Calculated properties

## CrPS2Se2 (C2/m)
r2SCAN+rVV10 results
density: 3.86 g/cm3
decomposition energy ΔE_d (compound minus competing phases): 22 meV atom⁻¹
E_coh: 3.65 eV/atom

## L12 In3Sc
r2SCAN+rVV10 results
density: 7.26 g/cm3
decomposition energy ΔE_d (compound minus competing phases): -23 meV atom⁻¹
E_coh: 3.45 eV/atom
total density of states (TDOS) at E_F: 0.51 per eV per atom

## Mg3V2O8 (C2/m)
r2SCAN+rVV10 results
density: 3.28 g/cm3
decomposition energy ΔE_d (compound minus competing phases): 126 meV atom⁻¹
E_coh: 5.68 eV/atom
expt.: Mg3V2O8 (orthorhombic, Cmce): density = 3.473 g/cm³ (calculated from X-ray cell)

## Al3C3Ti (P63/mmc)
DFT (r2SCAN) results
density: 3.59 g/cm3
decomposition energy ΔE_d (compound minus competing phases): 56 meV atom⁻¹
E_coh: 5.85 eV/atom
total density of states (TDOS) at E_F: 0.20 per eV per atom

## CuGaMg2Se4 (I-4)
r2SCAN+rVV10 results
density: 4.36 g/cm3
decomposition energy ΔE_d (compound minus competing phases): 38 meV atom⁻¹
E_coh: 3.68 eV/atom

## Na7O26Ti13 (P-1)
DFT (r2SCAN) results
density: 3.62 g/cm3
decomposition energy ΔE_d (compound minus competing phases): 41 meV atom⁻¹
E_coh: 6.05 eV/atom

## W18O49 (P2/m)
r2SCAN+U results
density: 7.66 g/cm3
decomposition energy ΔE_d (compound minus competing phases): 8 meV atom⁻¹
total density of states (TDOS) at E_F: 0.09 per eV per atom
expt.: density = 7.78 g/cm³ (γ, theoretical (X-ray) density)

## FeNiO5P (Pnma)
r2SCAN+U results
density: 4.33 g/cm3
decomposition energy ΔE_d (compound minus competing phases): -18 meV atom⁻¹

## tetragonal Na2S4SnZn
DFT (r2SCAN) results
density: 3.03 g/cm3
decomposition energy ΔE_d (compound minus competing phases): 29 meV atom⁻¹
E_coh: 3.32 eV/atom

## Y4Ni3Ge (Pmm2)
revTPSS results
density: 6.12 g/cm3
total density of states (TDOS) at E_F: 0.79 per eV per atom

## Hf2N3Y (I4/mmm)
DFT (r2SCAN) results
density: 10.88 g/cm3
decomposition energy ΔE_d (compound minus competing phases): 84 meV atom⁻¹
total density of states (TDOS) at E_F: 0.22 per eV per atom

## AgCuCdSiTe4 (I-4)
DFT (r2SCAN) results
density: 5.75 g/cm3
decomposition energy ΔE_d (compound minus competing phases): 4 meV atom⁻¹
E_coh: 2.93 eV/atom

## RbLa2Mn2O7 (I4/mmm)
DFT (r2SCAN) results
density: 6.30 g/cm3
decomposition energy ΔE_d (compound minus competing phases): 64 meV atom⁻¹
E_coh: 5.64 eV/atom
total density of states (TDOS) at E_F: 0.08 per eV per atom

## La2RhAu (P21/m)
DFT (r2SCAN) results
density: 9.20 g/cm3
decomposition energy ΔE_d (compound minus competing phases): 3 meV atom⁻¹
E_coh: 5.02 eV/atom
total density of states (TDOS) at E_F: 0.67 per eV per atom

## SrNi2Ir3 (P6/mmm)
DFT (PBEsol) results
density: 13.57 g/cm3
decomposition energy ΔE_d (compound minus competing phases): 22 meV atom⁻¹
total density of states (TDOS) at E_F: 1.00 per eV per atom

## Ta2C (Pbcn)
DFT (r2SCAN) results
density: 15.02 g/cm3
decomposition energy ΔE_d (compound minus competing phases): 51 meV atom⁻¹
E_coh: 8.49 eV/atom
total density of states (TDOS) at E_F: 0.28 per eV per atom
expt.: Ta2C (hexagonal): cohesive energy = 8.58 eV per atom (atomization energy from thermochemical data at 298 K); Ta2C (phase not stated): density = 15.1 g/cm³ (298 K, specific gravity relative to water)

## Zn4Se3S (R3m)
DFT (r2SCAN) results
density: 5.02 g/cm3
decomposition energy ΔE_d (compound minus competing phases): 9 meV atom⁻¹
E_coh: 2.93 eV/atom

## AlNO2Zn2 (Cmc21)
DFT (r2SCAN) results
density: 5.00 g/cm3
decomposition energy ΔE_d (compound minus competing phases): 10 meV atom⁻¹
E_coh: 4.53 eV/atom

## B4Mn3W (Pmm2)
DFT (r2SCAN) results
density: 9.05 g/cm3
decomposition energy ΔE_d (compound minus competing phases): 12 meV atom⁻¹
E_coh: 5.74 eV/atom
total density of states (TDOS) at E_F: 0.29 per eV per atom

## ScTe4Y2 (C2/m)
DFT (PBEsol) results
density: 5.72 g/cm3
decomposition energy ΔE_d (compound minus competing phases): 28 meV atom⁻¹
total density of states (TDOS) at E_F: 0.47 per eV per atom

## CdRh2Th2 (P4/mbm)
rev-vdW-DF2 results
density: 11.53 g/cm3
decomposition energy ΔE_d (compound minus competing phases): 4 meV atom⁻¹
total density of states (TDOS) at E_F: 0.65 per eV per atom

## rhombohedral C6Ca
DFT (r2SCAN) results
density: 2.58 g/cm3
decomposition energy ΔE_d (compound minus competing phases): 35 meV atom⁻¹
E_coh: 6.89 eV/atom
total density of states (TDOS) at E_F: 0.20 per eV per atom

## Cu3H2Mo2O10 (P-1)
r2SCAN+U results
density: 4.35 g/cm3
decomposition energy ΔE_d (compound minus competing phases): -9 meV atom⁻¹
expt.: Cu3H2Mo2O10 (lindgrenite, P21/c): density = 4.26 g/cm³ (single crystal, measured specific gravity)

## Ga2Hg5S8 (I-4m2)
r2SCAN+rVV10 results
density: 6.49 g/cm3
decomposition energy ΔE_d (compound minus competing phases): 39 meV atom⁻¹
E_coh: 2.70 eV/atom